Formula & Symmetry & Functional & Result \\
\hline
MgNi2Sb & Fm-3m & r2SCAN+rVV10 & spin polarisation of the current, negative for the minority spin 0.00 %; root-mean-square Fermi velocity 6.87 10⁵ m/s; lowest plasma frequency of any direction 5.84 eV; resistivity times mean free path 10.1 10⁻¹⁶ Ω m²; resistivity times mean free path, along the best axis 10.1 10⁻¹⁶ Ω m²; resistivity times mean free path, along the worst axis 10.1 10⁻¹⁶ Ω m² \\
MgAg$_3$Sn & P2$_1$/m & r²SCAN & spin polarisation of the current, negative for the minority spin 0.00 %; lowest plasma frequency of any direction 4.48 eV; highest plasma frequency of any direction 5.82 eV; resistivity times mean free path 16.2 10⁻¹⁶ Ω m²; resistivity times mean free path, along the best axis 14.2 10⁻¹⁶ Ω m²; resistivity times mean free path, along the worst axis 20.8 10⁻¹⁶ Ω m² \\
SrRh3As2 & Imma & r²SCAN & spin polarisation of the current, negative for the minority spin 0.00 %; lowest plasma frequency of any direction 1.81 eV; highest plasma frequency of any direction 3.04 eV; resistivity times mean free path 24.3 10⁻¹⁶ Ω m²; resistivity times mean free path, along the best axis 18.3 10⁻¹⁶ Ω m²; resistivity times mean free path, along the worst axis 40.3 10⁻¹⁶ Ω m² \\
A15 V$_3$Sb & - & r²SCAN & spin polarisation of the current, negative for the minority spin 0.00 %; lowest plasma frequency of any direction 1.87 eV; highest plasma frequency of any direction 1.87 eV; resistivity times mean free path 31.4 10⁻¹⁶ Ω m²; resistivity times mean free path, along the best axis 31.4 10⁻¹⁶ Ω m²; resistivity times mean free path, along the worst axis 31.4 10⁻¹⁶ Ω m² \\